First-principles data

With rev-vdW-DF2, we obtain for the transition state for diffusion of F into the Ru/Si-terminated CsCl-type RuSi(110) surface (the most weakly bound atom of an adsorbed layer of 5.5 F atoms/nm² (4 per cell), with the others left on the surface, between its most stable site on the surface and that 2.15 to 4.3 Å deep) (remark: the saddle leads to a state with a displaced host atom; the saddle leads to a state with another adatom moved) a vibrational frequency of F in the fixed host (lower of two modes across the path) of 269 cm⁻¹ and a vibrational frequency of F in the fixed host (higher of two modes across the path) of 324 cm⁻¹.
Calculations on a surface Mg atom (bonded to 4 O, and to F of the adsorbate; level with the adsorbate-free surface's top heavy atom; one of 3 alike) beside reacted XeF2 (split into Xe (with no bond to the surface) and 2 × F (on Mg)) on clean (100) surface of MgO (adsorbed at a surface density of 0.71 × 10¹⁴ per cm²) with HSE06 ΔSCF on r2SCAN+rVV10 geometries (remark: its lab check passed, but had no case like this; its calibration, in a metal, may not carry over; other products may be lower) yield a core-level Mg 2p3/2 binding energy (from the vacuum level of the adsorbate-free surface, calibrated to one measured line) of 54.30 eV.
Calculations on a Mo_Ir center in IrSi in Pnma (element-rich limits at μi = μi(pure element) or where a vacancy formation energy reaches zero, other compounds neglected) with DFT (r2SCAN) (remark: not checked against measurements) yield a solution energy (Ir-rich, Mo from bulk Mo) of 1.44 eV and a solution energy (Si-rich, Mo from bulk Mo) of -0.02 eV.
With DFT (r2SCAN), we obtain for α-WB in I41/amd (remark: not checked against measurements) a squared Drude plasma energy (along a) of 39.9 eV² and a squared Drude plasma energy (along c) of 24.6 eV².
With rev-vdW-DF2, we obtain for an adsorbed Br atom on the Al-terminated Al3Ta(110) surface precovered with 17.9 Ta atoms/nm² (A = 1.4 nm²) a net Bader charge on the adsorbate of -0.65 e, a work function change on adsorption of 0.00 eV and a highest harmonic wavenumber of the adsorbate of 147 cm-1.
Calculations on Rh in Fm-3m (one-dimensional strain normal to (110), laterally clamped) with DFT (r2SCAN) (remark: run without spin, though a magnetic state lies lower at the highest stress; past the first instability in r2SCAN) yield a true tensile stress (at 48% tensile strain) of 36.0 GPa, a true tensile stress (at 51% tensile strain) of 35.9 GPa, a true tensile stress (at 54% tensile strain) of 35.7 GPa and a true tensile stress (at 57% tensile strain) of 35.3 GPa.
With PBEsol on r2SCAN geometries, we obtain for vacancy-mediated migration of tungsten in NbSi2 in P6222 (substitutional on the Nb site, paired with V_Nb) (remark: not checked against measurements; activation energies built on it missed their lab check) a migration barrier (in all three dimensions) of 5.41 eV and a top of the highest hop in which the guest moves (above the lowest guest-vacancy pair) of 5.41 eV.
Calculations on W_6 on one layer of hexagonal BN (h-BN) (most stable 3D or vertical isomer) with r2SCAN+rVV10 (remark: the program warned about an electronic state) yield a net Bader charge on the cluster of 0.80 e, a net Hirshfeld spin moment on the cluster of 1.8 μB and an adhesion energy against the free cluster frozen in this shape (positive if bound) of 2.66 eV.
With PBEsol on HSE06 geometries, we obtain for a Ti_i center in diamond-cubic Ge in Fd-3m (at the measured lattice, charge +1, spin 3/2, about Td symmetry, nucleus: Ge with 4 Ge at 2.43 to 2.52 Å and 1 Ti at 2.57 Å, 2.57 Å from the atom with the most spin, mean of 4 alike) a net spin on the atom (in its Voronoi cell) of 0.054 electrons.
With rev-vdW-DF2//r2SCAN+rVV10, we obtain for the etch step HBr(g) → Br (on 1 Y) + H (on 1 O) (HBr splitting its H-Br bond, starting over Y and O) on fluorinated (111) surface of cubic bixbyite Y2O3, 9.3 F atoms/nm² (cell area 1.94 nm²) (remark: not checked against measurements; the surface has many forms, and lower ones may exist) a reaction energy (from the separated reactants to the product) of -1.49 eV.
Calculations on WH(O)2Cl + H2 → WH2(O)2 + HCl (gas-phase protonolysis) with CCSD(T)//ωB97X-D3(BJ) (remark: the same calculation in ωB97M-V missed its lab check on transition metals' reaction enthalpies) yield a reaction enthalpy at 298 K of 141.7 kJ/mol.
Calculations on the gas-phase abstraction Rh(EtCp)(CO)2 + F → Rh(cyclo[C(CHCH3)CHCHCHCH])(CO)2 + HF with ωB97X-D3(BJ) yield a C-H distance (reacting bond in the first reactant) of 1.10 Å, a C-H Mayer bond order (reacting bond in the first reactant) of 0.94, a Hirshfeld charge on the Rh in the first reactant of 0.21 e and a Hirshfeld charge on the C at the reaction site in the first reactant of -0.07 e.
With hybrid DFT (HSE06), we obtain for a Mo_Sn center in tetragonal rutile SnO2 (charge +1, spin 1/2, about D2h symmetry, nucleus: O with 3 Sn at 2.05 to 2.08 Å, 3.8 Å from the atom with the most spin, mean of 4 alike) an isotropic ¹⁷O hyperfine coupling a of -6.32 MHz, an axial ¹⁷O hyperfine coupling b (A∥ = a + 2b) of -1.10 MHz, a quadrupole coupling eQVzz/h of ¹⁷O of 6.71 MHz, a field-gradient asymmetry η of 0.14, a net spin on the atom (in its Voronoi cell) of 0.006 electrons and a net s spin on the atom (in its PAW sphere) of 0.001 electrons.
With DFT (LDA), we obtain for nonpolar orthorhombic HfO2 (space group Pbcn) containing uncompensated V_O on 3.12% of the O sites (Hf32O62 supercell in its lowest-energy orientation, clamped to the -2% biaxially strained (001) plane of the polar phase) (remark: not checked against measurements) an energy relative to the polar Pca21 film of 110.8 meV per formula unit.
Calculations on the reaction 1/2 O2(g) → O(surface) on O-covered Ta(110) at a coverage of 3.3 O atoms/nm², starting from the clean surface (cell area 0.92 nm²) with RPBE//r2SCAN+rVV10 (remark: r2SCAN+rVV10 missed its lab check) yield a mean reaction energy (from zero up to this coverage) of -4.66 eV and a mean reaction energy (from 1.1 per nm² up to this coverage) of -4.70 eV.
With DFT (r2SCAN), we obtain for the recoil ejection of O from the surface of bare wz-ZnO(10-10) (O recoil at polar 25° from the outward normal, random open azimuth, O outermost with 3 bonds to surface Zn atoms, 1.34 nm² slab cell, 0 K) a mean length of its O-Zn bonds to the surface (before the kick) of 1.89 Å, a Bader charge of the kicked O (before the kick) of -1.22 e and a mean Bader charge of the Zn bonded to it (before the kick) of 1.25 e.